When ordered Hf$_{0.5}$Zr$_{0.5}$O$_{2}$ [P2$_{1}$/c, #14] is calculated with DFT (PBEsol), the energy difference ΔE with respect to the Pc phase is 47.07 meV/atom.